Calculated properties

AuCu2In intermetallic (I-4m2)
functional: r2SCAN meta-GGA
electronic density of states near the Fermi level (within about 0.4 eV): 0.280 states/eV per atom

In5N2PAs2 (Cm), Sn replacing As, 1 of 6 replaced
functional: r2SCAN meta-GGA
electronic density of states near the Fermi level (within about 0.4 eV): 0.089 states/eV per atom

hafnium vanadium gallium nitride HfVGaN (P-3m1), neutral Hf-on-Ga antisite, 32-site supercell
functional: r2SCAN meta-GGA
electronic density of states near the Fermi level (within about 0.4 eV): 0.509 states/eV per atom

strontium rhodium arsenide SrRh2As2 (P2_1/c), Y replacing Sr, 1 of 8 replaced
functional: HSE06 hybrid DFT
electronic density of states near the Fermi level (within about 0.4 eV): 0.298 states/eV per atom

yttrium nickel aluminum silicide Y2NiAl4Si2 (C2/m), Co replacing Ni, 1 of 4 replaced
functional: HSE06 hybrid DFT
electronic density of states near the Fermi level (within about 0.4 eV): 0.257 states/eV per atom

hafnium nickel phosphide HfNi11P (C2/m)
functional: HISS
electronic density of states near the Fermi level (within about 0.4 eV): 0.561 states/eV per atom

In3AgAuPdY3 (P3)
functional: GAM
electronic density of states near the Fermi level (within about 0.4 eV): 0.550 states/eV per atom

ordered Ta7Si0.5Ge0.5 (Cmmm)
functional: BEEF-vdW
electronic density of states near the Fermi level (within about 0.4 eV): 0.959 states/eV per atom

calcium iron oxide CaFe3O4 (Pm-3m)
functional: rSCAN
remark: doubtful: the run may have ended in a false, metastable or unconverged electronic or spin state
electronic density of states near the Fermi level (within about 0.4 eV): 0.617 states/eV per atom
spin polarization near EF: -99.92 %

gold aluminum germanide Au16Al7Ge (P4/mmm), distant dopant pair
functional: r2SCAN meta-GGA
electronic density of states near the Fermi level (within about 0.4 eV): 0.241 states/eV per atom
pair interaction energy (negative = attractive): 0.048 eV

Pt4AgZn5 intermetallic (P4/mmm), neutral missing Zn atom (site 2 of 3), 40-site supercell
functional: r2SCAN+SOC
electronic density of states near the Fermi level (within about 0.4 eV): 0.234 states/eV per atom

A15 Mo3Ge (Pm-3n), W replacing Mo, dopant: W, 8.33%
functional: r2SCAN meta-GGA
electronic density of states near the Fermi level (within about 0.4 eV): 0.471 states/eV per atom

Mn3Co4Ni5 intermetallic (Amm2), neutral Mn-on-Co antisite (next to 2 Co, 4 Mn and 6 Ni), 24-site supercell
functional: HSE06 hybrid DFT
electronic density of states near the Fermi level (within about 0.4 eV): 0.282 states/eV per atom
spin polarization near EF: -19.23 %
total spin moment ms of the cell: 45.89 Bohr magnetons
largest single-site spin moment (m_max): 3.784 Bohr magnetons

Au3Ag2In (Pmmn), neutral Ag vacancy, 24-atom cell
functional: HSE06 hybrid DFT
electronic density of states near the Fermi level (within about 0.4 eV): 0.237 states/eV per atom

GeSiC (Cm)
functional: optPBE-vdW
electronic density of states near the Fermi level (within about 0.4 eV): 0.112 states/eV per atom

scandium hafnium nitride Sc2HfN2 (R-3m), neutral missing Sc atom, 35-site supercell
functional: MGGAC
electronic density of states near the Fermi level (within about 0.4 eV): 0.457 states/eV per atom